Computed values

r2SCAN+SOC run on ScRhZn4 (F-43m), neutral Sc vacancy, 24-atom cell finished: theoretical HOMO-LUMO gap = 0.000 eV
SCAN+rVV10 run on Al4PAs3 (11-20) (P3m1, #156), 9.9 Å slab finished: CBM depth below vacuum = 3.8 eV
AM05 run on rhombohedral Sb (R-3m, #166), point defect Ni_Sb, substitution level 1/32 (remark: doubtful: it includes the strain energy of another functional's geometry) finished: substitution energy E_sub = 1.0 eV
PET-OMAD-S (machine-learned potential) run on cesium potassium rubidium telluride (Cs2KRbTe6) (Cm, #8) finished: E_form = -0.7 eV per atom
PET-OMat-S (machine-learned potential) run on SnGe5C2 (Pmm2, #25) finished: E_form = 0.5 eV per atom
r2SCAN+D4 run on Li18Th9As16Se2 (C2/m, #12), dopants close together (remark: doubtful: it includes the strain energy of another functional's geometry) finished: defect pairing energy (negative when pairing is favourable) = 0.116 eV
PBEsol run on FrLiWO4 (I-4), Cd substituting for Li, 1 in 4 finished: total spin magnetic moment of the cell = 1 μB, highest spin magnetic moment among all atomic sites = 0.249 μB
r2SCAN+D3(BJ) run on 1T-NbSe2, point defect Sc_Nb, with 25% scandium finished: D(E) averaged from about 0.4 eV below to about 0.4 eV above E_F = 0.410 states/eV per atom